DFT results

Calculations on C7H6ClNO2 (P-1) with r2SCAN+rVV10 yield an energy offset between the first and second valence bands of 0.01 eV.